Computed values

compound & space group & case & theory & lattice thermal conductivity [W/m-K] & phonon thermal conductivity of the isotopically pure crystal [W/m-K] & phonon thermal conductivity κ$_{ph}$ in grains of size 100 nm [W/m-K] & lattice heat diffusivity [mm²/s] & ρc_v [MJ/(m³ K)] & anharmonic linewidth/frequency (heat-capacity-weighted, %) \\
\hline
SrYScTe$_4$ & P2/m, No. 10 & evaluated at temperature T = 300 K & r²SCAN+rVV10 & 3.2 & 3.2 & 2.4 & 2.7 & 1.18 & 1.5 \\